Within PBEsol, TaCoAg (space group Cmcm) (+1.6% uniaxial strain along [010], other dimensions held) is found to have an electronic density of states near the Fermi level (within about 0.2 eV) of 0.634 states/eV per atom, an E_strained − E_unstrained of 2.380 meV/atom and a stress along the uniaxial loading direction (positive for tension) of 3.332 GPa. AmO2 (space group Fm-3m) (+2.25% biaxial strain in the (001) plane, other dimensions held) was studied in PBEsol, where its lowest optical-branch frequency at the BZ center (negative for an imaginary mode) equals 302.9 cm^-1.